DFT results

A (11-20) slab of Y3Sc2 (R-3m) (d_slab = 5.1 Å) was studied in WC, where its WF equals 2.29 eV.